crystal; space group; system; theory; mean NN distance [angstrom]; film thickness t from the outermost nuclear positions [angstrom]; shortest interatomic distance [angstrom]
Mg3 Rh4 V1; P4/mmm; (110)-oriented surface, film 10.8 angstroms in thickness; DFT-r2SCAN; 2.571; 8.936; 2.377